Calculated properties

At the r2SCAN level, Co4 Si4 Zr3 (space group Immm, #71) shows an average DOS within approximately ±0.4 eV of the Fermi level of 0.653 states/eV per atom.

At the r2SCAN+SOC level, Si incorporated on the Al sublattice (Si_Al) in Al1 Sb3 Zr5 (space group P63/mcm, #193) (sublattice concentration 1/4) (remark: doubtful: it includes the strain energy of another functional's geometry) shows a ΔE_sub of -0.92 eV.

At the HSEsol level, a neutral K vacancy in K2MgCoH6 (space group P-3) (30-atom cell) shows an average DOS within approximately ±0.4 eV of the Fermi level of 0.186 states/eV per atom.

According to PET-OMAD-S (machine-learned potential), C4 Mo1 Ti4 (space group I4/m, #87) has an E_f of -0.81 eV/atom.

At the r2SCAN level, Ba2 Hf3 O8 (110) (space group C2/m, #12) (11.4 Å slab) shows an ionization potential of 5.13 eV.

According to PBEsol, a neutral Co-on-Ni antisite defect (Co_Ni) (6-fold site) in Co2 Ni7 Sc3 (space group C2/m, #12) (36-atom supercell) has an average DOS within approximately ±0.4 eV of the Fermi level of 1.079 states/eV per atom, a degree of spin polarisation around EF of -33.48 %, a total spin moment ms of the cell of 11.33 μB and a maximum spin magnetic moment on a single atom of 1.318 μB.

According to vdW-DF2, Au incorporated on the Mg sublattice (Au_Mg) in Mg1 Sn1 Ti2 (space group P4/mmm, #123) (sublattice concentration 1/8) has an average DOS within approximately ±0.4 eV of the Fermi level of 1.045 states/eV per atom.

According to PBEsol, Ni incorporated on the In sublattice (Ni_In) in β-W-type Nb3In (sublattice concentration 1/8) has a ΔE_sub of 0.04 eV.

At the r2SCAN-L level, Ga4 Rh1 Sc5 (110) (space group P4/mmm, #123) (9.3 Å slab) (remark: doubtful: it includes the strain energy of another functional's geometry) shows a surface energy of 1.24 J/m².

At the BLYP level, B2 Pd3 (space group R-3c, #167) (remark: doubtful: it includes the strain energy of another functional's geometry) shows an E_f of -0.03 eV/atom.

At the HSE06 level, a (100) thin film of Ni5 Rh4 (thickness ≈ 8 Å, indexed as {110} in the underlying cubic cell, Co substituted for the outermost Ni) shows a total magnetic moment per atom of 1.17 μB/atom.

According to HSE06, In1 Pd2 Zn1 (110) (space group Fm-3m, #225) (4.4 Å slab) (remark: doubtful: it includes the strain energy of another functional's geometry) has a surface energy of 1.03 J/m².

At the HSE06 level, As1 Au3 Mg4 (10-10) (space group R-3m, #166) (5.3 Å slab) shows a theoretical electronic band gap of 0.00 eV.

At the r2SCAN-L level, the (100) surface of Pb4SnSe5 (space group C2/m) (12.4 Å film) (remark: doubtful: it includes the strain energy of another functional's geometry) shows a surface energy of 0.36 J/m².

At the PBEsol level, the (101) surface of PtPd2Al (space group I4/mcm) (6.7 Å film) shows an average DOS within approximately ±0.2 eV of the Fermi level of 0.673 states/eV per atom.

According to LDA, Mg3RhAl3Si2 (space group P31m) has an average DOS within approximately ±0.4 eV of the Fermi level of 0.330 states/eV per atom.

According to PBEsol, Al2 Ga1 O6 Sc1 (space group R3, #146) has a ⟨ε∞⟩ of 3.985, an orientationally averaged refractive index in the long-wavelength limit of 1.996 and a ne − no of -0.048.

According to r2SCAN+SOC, a neutral Hf-on-Ti antisite defect (Hf_Ti) in Hf1 Ni4 Ti1 (space group F-43m, #216) (24-atom supercell) has an average DOS within approximately ±0.4 eV of the Fermi level of 0.917 states/eV per atom.

At the LDA level, Co3 Pd1 Pt1 (space group R3m, #160) shows a total magnetic moment per atom of 1.16 μB/atom.

According to r2SCAN+SOC, Zn substituting for Si in Sc4SiAsS2 (space group P2/m) (1 in 4) has an average DOS within approximately ±0.4 eV of the Fermi level of 0.331 states/eV per atom.

According to PET-OMat-S (machine-learned potential), Pb incorporated on the Si sublattice (Pb_Si) in β-MoSi2 (space group P6222, #180) (sublattice concentration 1/18) has a ΔE_sub of 3.67 eV.

At the HSE06 level, Mo3 W4 (001) (space group C2/m, #12) (10.4 Å slab) shows a theoretical electronic band gap of 0.00 eV.

At the DD-RSH-CAM level, Na incorporated on the Al sublattice (Na_Al) in double perovskite Sr2AlNbO6 (sublattice concentration 1/4) (remark: doubtful) shows a theoretical widest gap in the density of states around EF of 2.990 eV.

At the PBEsol level, Ba6 Mo1 O12 W1 (space group R-3, #148) shows a bulk modulus B0 of 89 GPa.

At the PBEsol level, the (110) surface of SrScAgSSe2 (space group Cmcm) (11.5 Å film) shows an electron affinity χ of 3.65 eV.

According to HSE06, Ga1 P1 (space group P42/mnm, #136) has a theoretical electronic band gap of 1.88 eV. In the lab, Ga1 P1 (sphalerite, F-43m) shows a band gap of 2.24 eV (298 K).

According to r2SCAN+SOC, Ca2 Sr1 Zn2 (100) (space group Cmmm, #65) (6.6 Å slab) (remark: doubtful: it includes the strain energy of another functional's geometry) has a surface energy of 0.64 J/m².

At the optB88-vdW level, B27 TiSi shows an average DOS within approximately ±0.4 eV of the Fermi level of 0.424 states/eV per atom.

According to mBEEF, Bi incorporated on the Te sublattice (Bi_Te) (site 3 of 3) in Ag2 Ba1 S1 Si1 Te3 (space group P1, #1) (16.7% Bi doping) (remark: doubtful) has a total spin moment ms of the cell of 0.076 μB and a maximum spin magnetic moment on a single atom of 0.017 μB.

At the LDA level, In substituting for Al (12-fold site) in CoAg2Al2 (space group I4mm) (1 in 10) (remark: doubtful: it includes the strain energy of another functional's geometry) shows a ΔE_sub of 0.54 eV.

At the HSE06 level, a neutral B-on-Hg antisite in HgB2SnO6 (space group R-3) (40-atom cell, from the pure elements) (remark: doubtful: it includes the strain energy of another functional's geometry) shows a defect formation enthalpy ΔHf of 0.20 eV.

At the r2SCAN level, a neutral H interstitial (H_i) in C3 Si1 Ta3 Ti1 (space group Cm, #8) (24-atom supercell, elemental reference states) (remark: doubtful: this method may have relaxed the cell to another structure than the given one) shows a defect formation enthalpy ΔHf of 0.25 eV.